Calculated properties

With ωB97M-V//r2SCAN+rVV10, we obtain for AlCl3 adsorbed on α-cristobalite SiO2(101) with 4.9 F per nm² (non-dissociative adsorption, θ = 0.61 nm⁻²) (remark: not checked against measurements; counts from the monomer, though the vapour can be largely dimers) an E_slab+ads − E_slab − E_ads,free of -0.73 eV.